Calculated properties

Crystal & Symmetry & Theory & Result \\
\hline
C8H12BrN3O3S & P21 & r2SCAN+rVV10 shifted to the HSE06 gap & direct optical absorption onset E$_{onset}$ at 1 μm⁻¹ 3.93 eV; calculated excess of the optical onset over the energy gap 0.03 eV; direct optical absorption onset E$_{onset}$ at 10 μm⁻¹ 4.45 eV; coefficient of direct absorption for 589 nm light 0.00 per μm; ideal solar conversion efficiency of a 0.5 micron thick PV cell without phonon-assisted absorption 0.1 % \\
Cu1 Ga2 Sc1 & No. 62 & DFT (r2SCAN) & Cu quadrupolar coupling constant C$_Q$ (absolute value) 3.91 MHz; frequency of the uppermost Cu NQR line 2.23 MHz \\